Relaxed structures from a DFT study of Sn on Ga's site next to a vacancy of Ga in GaAs (F-43m)

They can include metastable forms and reference structures, such as a clean host or a free molecule. Learned potentials proposed many of the starting structures, and made any amorphous part.

A periodic cell (As128Ga126Sn, net moment 2 μB), relaxed in HSE06:
255
Lattice="-11.3671 11.3671 11.3671 11.3671 -11.3671 11.3671 11.3671 11.3671 -11.3671" pbc="T T T"
Ga 11.362 8.52 -8.511
Ga 8.506 11.349 -8.503
As 7.105 7.102 -7.102
As 12.794 7.105 -7.101
As 9.95 9.948 -7.095
As 7.098 12.79 -7.096
Ga 11.369 5.683 -5.682
Ga 8.524 8.521 -5.678
Ga 5.678 11.362 -5.676
As 7.1 4.26 -4.258
As 12.79 4.262 -4.264
As 4.261 7.089 -4.255
As 9.946 7.102 -4.261
As 7.102 9.94 -4.258
As 4.261 12.787 -4.259
Ga 11.366 2.841 -2.843
Ga 17.048 2.846 -2.848
Ga 8.524 5.677 -2.839
Ga 14.21 5.689 -2.848
Ga 5.68 8.513 -2.836
Ga 11.368 8.524 -2.841
Ga 2.842 11.361 -2.84
Ga 8.525 11.364 -2.84
Ga 5.685 14.208 -2.841
Ga 2.847 17.051 -2.845
As 7.094 1.411 -1.405
As 12.787 1.42 -1.422
As 18.468 1.423 -1.423
As 4.272 4.259 -1.418
As 9.947 4.259 -1.42
As 15.629 4.266 -1.424
As 7.099 7.091 -1.418
As 12.789 7.104 -1.421
As 4.261 9.939 -1.419
As 9.944 9.941 -1.421
As 1.423 12.785 -1.42
As 7.104 12.786 -1.421
As 4.265 15.631 -1.421
As 1.426 18.473 -1.421
As 1.659 1.704 -1.347
Sn 0.086 0.083 -0.081
Ga 11.363 0.003 0.002
Ga 17.044 0.004 -0.003
Ga 8.515 2.845 -0.001
Ga 14.207 2.844 -0.002
Ga 0.024 5.642 -0.013
Ga 5.684 5.657 0.025
Ga 11.367 5.682 -0.003
Ga 2.845 8.511 0.002
Ga 8.524 8.518 0.003
Ga 0.003 11.362 0.001
Ga 5.683 11.362 -0.002
Ga 11.366 11.365 0
Ga 2.844 14.207 -0.002
Ga 0.006 17.048 -0.004
Ga 5.603 0.09 0.069
As 4.122 1.637 1.283
As 7.08 -1.389 1.413
As 12.787 -1.419 1.42
As 18.463 -1.42 1.422
As 9.941 1.421 1.42
As 15.628 1.421 1.423
As 1.469 4.236 1.405
As 7.103 4.245 1.444
As 12.788 4.263 1.422
As -1.403 7.084 1.417
As 4.267 7.098 1.427
As 9.947 7.099 1.421
As 1.423 9.939 1.418
As 7.104 9.943 1.419
As -1.418 12.785 1.42
As 4.262 12.785 1.419
As 1.423 15.63 1.421
As -1.414 18.47 1.422
As 1.507 -1.449 1.487
As -1.473 1.486 1.48
Ga 5.691 -2.825 2.841
Ga 11.365 -2.84 2.841
Ga 17.045 -2.848 2.847
Ga 8.518 -0.001 2.844
Ga 14.206 -0.003 2.844
Ga 2.951 0.113 2.798
Ga 5.644 2.771 2.804
Ga 11.365 2.837 2.838
Ga 17.047 2.843 2.844
Ga -2.837 5.685 2.841
Ga 2.863 5.655 2.843
Ga 8.525 5.675 2.84
Ga 14.208 5.685 2.843
Ga 0.007 8.514 2.839
Ga 5.686 8.521 2.842
Ga 11.368 8.522 2.837
Ga -2.838 11.363 2.841
Ga 2.839 11.363 2.838
Ga 8.524 11.366 2.837
Ga 0.001 14.207 2.841
Ga 5.682 14.209 2.837
Ga -2.842 17.048 2.845
Ga 2.846 17.054 2.837
Ga 0.051 2.869 2.859
As 7.104 -4.259 4.26
As 4.269 -1.399 4.252
As 9.946 -1.421 4.261
As 15.628 -1.426 4.268
As 1.439 1.413 4.264
As 7.107 1.422 4.265
As 12.788 1.42 4.263
As 4.288 4.249 4.264
As -1.416 4.271 4.268
As 9.949 4.258 4.261
As 15.629 4.266 4.266
As -4.26 7.105 4.263
As 1.425 7.092 4.259
As 7.106 7.099 4.262
As 12.79 7.109 4.266
As -1.417 9.939 4.26
As 4.26 9.943 4.258
As 9.945 9.943 4.254
As -4.26 12.785 4.261
As 1.421 12.786 4.262
As 7.101 12.787 4.257
As -1.42 15.629 4.265
As 4.263 15.631 4.26
Ga 5.684 -5.679 5.679
Ga 14.204 -2.852 5.688
Ga 2.848 -2.823 5.673
Ga 8.527 -2.842 5.683
Ga 0.012 0.007 5.687
Ga 5.696 0.001 5.684
Ga 11.367 -0.003 5.683
Ga -2.837 2.84 5.688
Ga 8.526 2.838 5.682
Ga 14.209 2.84 5.684
Ga 2.848 2.851 5.681
Ga -5.683 5.689 5.687
Ga 0.005 5.688 5.692
Ga 5.685 5.677 5.684
Ga 11.371 5.676 5.675
Ga -2.843 8.528 5.687
Ga 2.845 8.52 5.682
Ga 8.525 8.523 5.674
Ga -5.685 11.369 5.684
Ga -0.001 11.365 5.683
Ga 5.676 11.368 5.673
Ga 11.363 11.361 5.675
Ga -2.843 14.203 5.686
Ga 2.842 14.21 5.68
Ga -5.686 17.043 5.685
As 4.263 -4.255 7.097
As 9.947 -4.265 7.101
As 1.423 -1.42 7.107
As 7.109 -1.423 7.108
As 12.788 -1.425 7.105
As -1.419 1.419 7.107
As 4.266 1.421 7.103
As 9.949 1.419 7.106
As -4.261 4.266 7.105
As 1.422 4.262 7.109
As 7.108 4.26 7.107
As 12.791 4.262 7.105
As -7.102 7.115 7.11
As -1.422 7.108 7.108
As 4.264 7.1 7.105
As 9.944 7.093 7.093
As 1.42 9.943 7.102
As 7.091 9.939 7.091
As -4.264 9.951 7.106
As -1.423 12.784 7.107
As 4.261 12.788 7.101
As 9.944 12.788 7.087
Ga 8.531 -5.689 8.523
Ga 14.189 -5.713 8.532
Ga 5.687 -2.842 8.524
Ga 11.367 -2.848 8.524
Ga 2.847 0.003 8.525
Ga 8.529 -0.002 8.527
Ga -0.001 2.845 8.529
Ga 5.685 2.839 8.525
Ga 11.371 2.838 8.524
Ga -2.846 5.691 8.529
Ga 2.84 5.684 8.528
Ga 8.529 5.677 8.525
Ga -0.001 8.528 8.53
Ga 5.678 8.525 8.524
Ga 11.39 8.503 8.487
Ga -5.696 8.552 8.538
Ga -2.85 11.371 8.535
Ga 2.84 11.368 8.522
Ga 8.499 11.387 8.485
Ga -5.689 14.188 8.536
As 9.962 -7.121 9.919
As 7.108 -4.268 9.943
As 12.787 -4.27 9.944
As 4.265 -1.422 9.946
As 9.95 -1.425 9.947
As 1.42 1.419 9.946
As 7.108 1.419 9.947
As -1.424 4.266 9.947
As 4.262 4.26 9.946
As 9.951 4.261 9.947
As -4.27 7.117 9.946
As 1.42 7.106 9.948
As 7.101 7.099 9.942
As -1.423 9.949 9.948
As 4.26 9.947 9.945
As 9.89 9.892 9.878
As -7.11 9.994 9.95
Ga 8.51 -8.489 11.344
Ga -8.49 8.525 11.343
Ga 5.678 -5.677 11.365
Ga 8.535 -2.854 11.363
Ga 2.841 -2.839 11.366
Ga 5.689 -0.004 11.366
Ga -2.842 2.841 11.367
Ga 2.841 2.84 11.368
Ga 8.529 2.839 11.367
Ga -5.679 5.685 11.366
Ga -0.006 5.69 11.369
Ga 5.681 5.679 11.368
Ga -2.86 8.546 11.371
Ga 2.839 8.527 11.368
Ga 8.506 8.505 11.387
As 7.096 -7.096 12.791
As 4.26 -4.26 12.788
As 1.421 -1.421 12.787
As 7.112 -1.429 12.787
As -1.421 1.42 12.786
As 4.266 1.418 12.787
As -4.262 4.262 12.786
As 1.418 4.264 12.787
As 7.108 4.262 12.786
As -7.094 7.107 12.789
As -1.431 7.115 12.785
As 4.262 7.104 12.786
Ga 5.685 -2.842 14.208
Ga 2.842 0.001 14.209
Ga 0.001 2.84 14.209
Ga 5.687 2.84 14.208
Ga -2.843 5.687 14.206
Ga 2.841 5.682 14.208
As 4.265 -1.42 15.628
As 1.422 1.421 15.63
As -1.423 4.264 15.623
As 4.264 4.261 15.625
As 1.419 7.103 15.625
Ga -2.846 2.844 17.042
Ga 0 5.681 17.046
Ga 2.844 -2.833 17.056
Ga 2.846 2.844 17.053
As 1.427 -1.402 18.474
As 4.258 1.414 18.47
As -4.264 4.264 18.467
As 1.405 4.252 18.462
Ga 2.789 0.062 19.93
Ga 0.036 2.775 19.899

A periodic cell (As128Ga126Sn, charge -1, net moment 1 μB), relaxed in r2SCAN:
255
Lattice="-11.3357 11.3357 11.3357 11.3357 -11.3357 11.3357 11.3357 11.3357 -11.3357" pbc="T T T"
Ga 11.334 8.49 -8.487
Ga 8.489 11.323 -8.482
As 7.088 7.087 -7.087
As 12.759 7.079 -7.076
As 9.926 9.922 -7.078
As 7.081 12.759 -7.078
Ga 5.672 5.672 -5.66
Ga 11.335 5.666 -5.664
Ga 8.504 8.502 -5.666
Ga 5.666 11.335 -5.664
As 7.087 9.922 -4.251
As 7.067 4.248 -4.236
As 12.751 4.248 -4.247
As 9.92 7.084 -4.25
As 4.249 12.753 -4.249
Ga 11.325 2.837 -2.83
Ga 17.006 2.838 -2.838
Ga 5.588 2.92 -2.758
Ga 2.93 5.614 -2.789
Ga 8.489 5.671 -2.837
Ga 14.17 5.667 -2.832
Ga 5.674 8.491 -2.839
Ga 11.336 8.503 -2.835
Ga 2.837 11.327 -2.831
Ga 8.505 11.336 -2.835
Ga 5.671 14.168 -2.836
As 7.038 1.436 -1.407
As 12.748 1.418 -1.417
As 18.425 1.421 -1.419
As 9.906 4.249 -1.416
As 15.589 4.251 -1.416
As 1.44 7.066 -1.436
As 7.076 7.077 -1.413
As 12.751 7.083 -1.416
As 4.251 9.909 -1.418
As 9.918 9.917 -1.417
As 1.419 12.75 -1.417
As 7.086 12.752 -1.417
As 4.255 15.588 -1.419
As 1.423 18.421 -1.419
As 1.665 1.688 -1.32
As 4.082 4.129 -1.266
Ga 5.606 5.601 -0.085
Ga 11.326 0.005 0.003
Ga 17.002 0.006 -0.005
Ga 8.468 2.838 0.003
Ga 14.167 2.836 -0.002
Ga 0.062 5.626 -0.001
Ga 11.326 5.664 -0.005
Ga 2.835 8.478 0.001
Ga 8.493 8.492 -0.009
Ga 0.003 11.331 0.003
Ga 5.665 11.328 -0.005
Ga 2.837 14.167 -0.002
Ga 0.006 17 -0.006
Ga 5.582 0.095 0.076
As 4.08 1.591 1.302
As 7.06 -1.388 1.41
As 12.75 -1.413 1.415
As 18.416 -1.414 1.416
As 9.906 1.419 1.413
As 15.587 1.421 1.415
As 1.508 4.193 1.358
As 7.047 4.247 1.41
As 12.748 4.251 1.415
As -1.39 7.067 1.408
As 4.265 7.067 1.402
As 9.91 7.078 1.414
As 1.421 9.914 1.413
As 7.084 9.915 1.413
As -1.415 12.752 1.418
As 4.251 12.751 1.416
As 1.42 15.587 1.417
As -1.411 18.415 1.417
As 1.506 -1.459 1.496
As -1.462 1.485 1.481
Ga 5.681 -2.823 2.837
Ga 11.336 -2.833 2.836
Ga 17.001 -2.835 2.837
Ga 8.491 0 2.837
Ga 14.169 0.002 2.832
Ga 2.966 0.079 2.817
Ga 5.612 2.76 2.775
Ga 11.327 2.828 2.827
Ga 17.005 2.839 2.832
Ga 0.082 2.877 2.829
Ga 2.841 5.636 2.802
Ga 8.476 5.647 2.811
Ga -2.818 5.672 2.83
Ga 14.167 5.669 2.832
Ga 0.007 8.495 2.832
Ga 5.659 8.488 2.818
Ga 11.33 8.494 2.825
Ga -2.834 11.337 2.837
Ga 2.829 11.333 2.831
Ga 8.498 11.332 2.826
Ga -0.002 14.171 2.837
Ga 5.669 14.168 2.831
Ga -2.834 17.001 2.837
Ga 2.84 17.006 2.831
As 12.754 -4.249 4.25
As 9.919 -1.416 4.25
As 15.586 -1.413 4.248
As 1.438 1.404 4.247
As 7.079 1.422 4.246
As 12.751 1.418 4.248
As 4.268 4.241 4.238
As 9.91 4.246 4.239
As -1.402 4.257 4.249
As 1.425 7.075 4.241
As 7.081 7.079 4.243
As 4.248 9.914 4.242
As 9.917 9.915 4.242
As 7.086 12.753 4.248
As 7.091 -4.252 4.252
As 4.264 -1.423 4.267
As 15.587 4.255 4.251
As -4.245 7.087 4.25
As 12.752 7.088 4.25
As -1.416 9.917 4.251
As -4.252 12.754 4.255
As 1.415 12.753 4.253
As -1.42 15.585 4.256
As 4.254 15.587 4.251
Ga 5.674 -5.668 5.669
Ga 11.354 -5.677 5.678
Ga 2.843 -2.832 5.673
Ga 8.511 -2.838 5.672
Ga 14.176 -2.837 5.669
Ga 0.017 0.011 5.667
Ga 5.685 -0.002 5.669
Ga 11.338 -0.004 5.669
Ga -2.821 2.836 5.666
Ga 2.842 2.843 5.654
Ga 8.497 2.826 5.66
Ga 14.17 2.832 5.665
Ga -5.666 5.674 5.669
Ga 0.007 5.676 5.669
Ga 5.662 5.658 5.657
Ga 11.332 5.655 5.65
Ga -2.838 8.511 5.674
Ga 2.834 8.498 5.662
Ga 8.497 8.495 5.651
Ga -0.008 11.34 5.673
Ga 5.659 11.335 5.654
Ga 11.333 11.33 5.66
Ga -5.68 11.355 5.684
Ga -2.849 14.177 5.682
Ga 2.832 14.172 5.668
As 7.092 -7.084 7.084
As 12.768 -7.07 7.098
As 4.255 -4.255 7.09
As 9.928 -4.254 7.085
As 15.587 -4.248 7.08
As 1.42 -1.417 7.088
As 7.094 -1.42 7.091
As 12.755 -1.419 7.084
As -1.412 1.418 7.086
As 4.254 1.417 7.079
As 9.921 1.416 7.084
As 7.085 4.248 7.082
As -4.246 4.255 7.082
As 1.42 4.252 7.084
As 12.753 4.251 7.081
As -7.082 7.095 7.088
As -1.418 7.092 7.087
As 4.251 7.082 7.082
As 9.914 7.07 7.067
As -4.258 9.93 7.091
As 1.414 9.919 7.083
As 7.073 9.913 7.068
As -7.081 12.772 7.105
As -1.429 12.754 7.092
As 4.251 12.753 7.083
Ga 8.521 -5.677 8.505
Ga 5.676 -2.836 8.504
Ga 11.353 -2.848 8.51
Ga 2.841 0.004 8.498
Ga 8.51 -0.004 8.506
Ga 0.003 2.84 8.501
Ga 5.668 2.831 8.498
Ga 11.339 2.83 8.499
Ga -2.837 5.677 8.505
Ga 2.831 5.671 8.501
Ga 8.502 5.659 8.497
Ga 14.174 5.668 8.495
Ga -5.684 8.53 8.517
Ga -0.008 8.512 8.507
Ga 5.661 8.502 8.497
Ga 11.356 8.475 8.458
Ga 2.831 11.339 8.5
Ga -2.867 11.361 8.524
Ga 8.481 11.355 8.458
As 9.848 9.844 9.845
As 9.953 -7.095 9.899
As 7.095 -4.256 9.918
As 4.254 -1.418 9.919
As 9.928 -1.422 9.918
As 1.417 1.417 9.917
As 7.088 1.416 9.918
As 4.247 4.247 9.916
As 9.921 4.249 9.917
As -1.418 4.255 9.919
As -4.257 7.098 9.918
As 1.414 7.09 9.92
As 7.074 7.072 9.913
As -1.43 9.93 9.92
As 4.249 9.921 9.917
As -7.092 9.967 9.924
Ga 8.501 -8.464 11.312
Ga 5.667 -5.66 11.335
Ga 2.832 -2.832 11.334
Ga 8.518 -2.844 11.335
Ga -0.001 -0.001 11.333
Ga 5.673 -0.003 11.336
Ga -2.832 2.833 11.335
Ga 2.832 2.832 11.336
Ga 8.503 2.833 11.336
Ga -5.66 5.668 11.335
Ga -0.004 5.674 11.339
Ga 5.66 5.66 11.336
Ga -8.467 8.501 11.314
Ga -2.851 8.522 11.343
Ga 2.831 8.505 11.338
Ga 8.475 8.472 11.353
As 7.084 -7.074 12.754
As 4.249 -4.246 12.754
As 1.416 -1.417 12.752
As 7.094 -1.423 12.753
As -1.415 1.417 12.751
As 4.253 1.415 12.754
As -4.246 4.25 12.753
As 1.416 4.253 12.754
As 7.085 4.25 12.752
As -7.072 7.084 12.755
As -1.424 7.095 12.752
As 4.25 7.085 12.751
Ga 5.669 -2.83 14.172
Ga 2.831 0 14.172
Ga 0.003 2.831 14.172
Ga 5.666 2.836 14.175
Ga -2.828 5.667 14.172
Ga 2.837 5.667 14.175
As 4.254 -1.411 15.591
As 1.421 1.419 15.59
As -1.41 4.253 15.588
As 4.253 4.252 15.59
Ga 2.832 -2.826 17.007
Ga -2.828 2.833 17.001
Ga 2.834 2.839 17.021
As 1.425 -1.399 18.424
As -1.404 1.423 18.414
Ga 2.783 0.071 19.873
Ga 0.069 2.779 19.853
Sn 0.083 0.065 22.582

A periodic cell (As128Ga126Sn, charge -1, net moment 1 μB), relaxed in HSE06:
255
Lattice="-11.3671 11.3671 11.3671 11.3671 -11.3671 11.3671 11.3671 11.3671 -11.3671" pbc="T T T"
Ga 11.35 8.508 -8.504
Ga 8.515 11.364 -8.512
As 7.105 7.106 -7.105
As 12.793 7.099 -7.098
As 9.948 9.953 -7.097
As 7.099 12.794 -7.098
Ga 5.686 5.688 -5.673
Ga 11.365 5.681 -5.679
Ga 8.524 8.526 -5.681
Ga 5.682 11.366 -5.68
As 12.788 4.261 -4.26
As 9.948 7.106 -4.262
As 7.104 9.947 -4.261
As 4.261 12.786 -4.259
As 4.258 7.084 -4.242
Ga 11.359 2.845 -2.838
Ga 17.051 2.846 -2.848
Ga 5.623 2.94 -2.794
Ga 2.93 5.6 -2.755
Ga 8.513 5.689 -2.845
Ga 14.208 5.686 -2.843
Ga 5.686 8.514 -2.844
Ga 11.367 8.528 -2.843
Ga 2.845 11.356 -2.838
Ga 8.526 11.367 -2.842
Ga 5.684 14.208 -2.841
Ga 2.846 17.05 -2.846
As 7.091 1.447 -1.447
As 12.786 1.423 -1.42
As 18.472 1.426 -1.422
As 9.936 4.263 -1.421
As 15.632 4.265 -1.422
As 1.437 7.059 -1.409
As 7.096 7.097 -1.417
As 12.787 7.105 -1.421
As 4.261 9.934 -1.419
As 9.945 9.945 -1.42
As 1.422 12.783 -1.421
As 7.103 12.786 -1.42
As 4.264 15.63 -1.42
As 1.424 18.473 -1.423
As 1.694 1.658 -1.308
As 4.134 4.085 -1.258
Ga 5.61 5.625 -0.089
Ga 5.667 0.034 -0.03
Ga 11.364 0.001 0.003
Ga 17.047 0.006 -0.006
Ga 8.505 2.841 0.002
Ga 14.207 2.844 -0.001
Ga 11.36 5.681 -0.004
Ga 2.844 8.493 0.002
Ga 8.515 8.518 -0.008
Ga 0.004 11.357 0.004
Ga 5.68 11.357 -0.005
Ga 2.845 14.205 -0.001
Ga 0.005 17.047 -0.004
Ga 0.098 5.598 0.087
As 1.605 4.085 1.292
As 7.091 -1.401 1.413
As 12.788 -1.421 1.423
As 18.465 -1.416 1.422
As 4.263 1.448 1.412
As 9.943 1.424 1.418
As 15.63 1.423 1.422
As 7.09 4.286 1.398
As 12.786 4.263 1.42
As -1.394 7.082 1.414
As 4.257 7.069 1.414
As 9.944 7.105 1.418
As 1.423 9.934 1.417
As 7.098 9.939 1.419
As -1.418 12.785 1.42
As 4.264 12.784 1.421
As 1.424 15.629 1.42
As -1.421 18.463 1.421
As 1.475 -1.471 1.475
As -1.459 1.504 1.495
Ga 5.688 -2.83 2.838
Ga 11.37 -2.844 2.848
Ga 17.048 -2.843 2.846
Ga 8.521 0.007 2.839
Ga 14.211 -0.003 2.846
Ga 11.366 2.837 2.84
Ga 17.054 2.847 2.838
Ga 5.669 2.88 2.827
Ga 0.081 2.981 2.813
Ga 2.757 5.631 2.774
Ga -2.83 5.698 2.845
Ga 8.514 5.678 2.827
Ga 14.208 5.684 2.839
Ga -0.002 8.517 2.845
Ga 5.663 8.501 2.818
Ga 11.365 8.523 2.836
Ga -2.843 11.368 2.845
Ga 2.836 11.358 2.835
Ga 8.518 11.361 2.835
Ga 0.001 14.207 2.841
Ga 5.687 14.205 2.842
Ga -2.846 17.046 2.847
Ga 2.846 17.049 2.841
Ga 2.853 0.058 2.853
As 7.107 -4.257 4.263
As 12.789 -4.265 4.269
As 4.267 -1.409 4.262
As 9.943 -1.42 4.263
As 15.627 -1.426 4.27
As 1.4 1.448 4.26
As 7.094 1.429 4.252
As 12.788 1.418 4.265
As -1.426 4.275 4.274
As 4.244 4.288 4.251
As 9.942 4.261 4.254
As 15.63 4.264 4.262
As -4.264 7.11 4.264
As 1.425 7.101 4.257
As 7.098 7.101 4.254
As 12.788 7.106 4.26
As -1.421 9.948 4.262
As 4.259 9.938 4.252
As 9.944 9.945 4.256
As -4.262 12.789 4.263
As 1.422 12.786 4.26
As 7.11 12.788 4.266
As -1.418 15.628 4.262
As 4.267 15.63 4.264
Ga 5.691 -5.683 5.686
Ga 11.388 -5.698 5.705
Ga 14.216 -2.859 5.701
Ga 2.843 -2.833 5.685
Ga 8.535 -2.847 5.691
Ga 0.009 0.016 5.684
Ga 5.69 0.008 5.686
Ga 11.371 -0.009 5.689
Ga -2.838 2.85 5.686
Ga 2.851 2.848 5.671
Ga 8.523 2.842 5.679
Ga 14.212 2.839 5.683
Ga -5.682 5.687 5.683
Ga -0.002 5.7 5.682
Ga 5.674 5.68 5.673
Ga 11.367 5.675 5.671
Ga -2.845 8.534 5.687
Ga 2.834 8.521 5.675
Ga 8.519 8.521 5.668
Ga -5.694 11.385 5.696
Ga -0.003 11.369 5.684
Ga 5.672 11.364 5.667
Ga 11.362 11.365 5.679
Ga -2.847 14.214 5.687
Ga 2.84 14.208 5.682
As 7.116 -7.101 7.11
As 12.809 -7.101 7.131
As 4.267 -4.259 7.103
As 9.957 -4.269 7.111
As 1.422 -1.416 7.105
As 7.11 -1.421 7.105
As 12.788 -1.433 7.113
As -1.422 1.424 7.107
As 4.264 1.424 7.104
As 9.946 1.418 7.102
As -4.265 4.265 7.108
As 1.421 4.266 7.098
As 7.101 4.263 7.101
As 12.788 4.262 7.102
As -7.104 7.108 7.103
As -1.423 7.112 7.11
As 4.26 7.106 7.102
As 9.94 7.093 7.089
As 1.421 9.948 7.104
As 7.092 9.942 7.088
As -4.265 9.954 7.104
As -7.092 12.803 7.12
As -1.422 12.79 7.103
As 4.263 12.788 7.101
As -4.262 15.63 7.102
Ga 8.556 -5.701 8.543
Ga 11.392 -2.875 8.55
Ga 5.693 -2.845 8.529
Ga 2.848 0.002 8.526
Ga 8.535 -0.008 8.531
Ga 0.004 2.848 8.522
Ga 5.687 2.839 8.526
Ga 11.37 2.837 8.524
Ga -2.843 5.689 8.527
Ga 2.839 5.683 8.521
Ga 8.525 5.677 8.521
Ga -5.689 8.538 8.525
Ga -0.003 8.532 8.528
Ga 5.676 8.526 8.521
Ga 11.386 8.505 8.484
Ga -2.853 11.382 8.531
Ga 2.838 11.37 8.523
Ga 8.501 11.389 8.483
Ga 11.445 -8.574 8.574
As 7.118 -4.268 9.946
As 4.267 -1.423 9.947
As 9.957 -1.434 9.947
As 1.421 1.421 9.945
As 7.109 1.417 9.947
As -1.421 4.265 9.946
As 4.259 4.259 9.944
As 9.948 4.26 9.945
As -4.266 7.111 9.945
As 1.42 7.106 9.946
As 7.092 7.093 9.941
As 4.26 9.948 9.946
As 9.874 9.877 9.876
As -7.118 9.971 9.919
As -1.424 9.954 9.946
As 9.996 -7.109 9.956
Ga 8.526 -8.491 11.344
Ga -8.487 8.52 11.343
Ga 5.686 -5.677 11.367
Ga 8.545 -2.858 11.376
Ga 2.841 -2.841 11.367
Ga -0.001 -0.001 11.365
Ga 5.689 -0.004 11.371
Ga -2.839 2.839 11.366
Ga 2.84 2.84 11.369
Ga 8.527 2.839 11.37
Ga -5.675 5.681 11.367
Ga -0.001 5.686 11.368
Ga 5.675 5.676 11.369
Ga -2.847 8.535 11.366
Ga 2.841 8.525 11.368
Ga 8.495 8.499 11.386
As 7.105 -7.093 12.79
As 4.263 -4.259 12.788
As 1.421 -1.419 12.787
As 7.113 -1.427 12.787
As -1.421 1.42 12.789
As 4.264 1.42 12.79
As -4.257 4.261 12.79
As 1.42 4.264 12.79
As 7.104 4.26 12.788
As -7.094 7.101 12.789
As -1.424 7.11 12.79
As 4.261 7.104 12.789
Ga 5.683 -2.836 14.212
Ga 2.839 0.003 14.213
Ga 0.001 2.839 14.213
Ga 5.681 2.844 14.216
Ga -2.836 5.683 14.214
Ga 2.843 5.681 14.216
As 4.265 -1.414 15.632
As 1.423 1.425 15.635
As -1.413 4.265 15.637
As 4.263 4.264 15.636
Ga 2.842 -2.836 17.049
Ga -2.829 2.84 17.059
Ga 2.845 2.842 17.072
As 1.427 -1.409 18.465
As -1.396 1.43 18.483
Ga 2.783 0.068 19.91
Sn 0.058 0.08 22.644
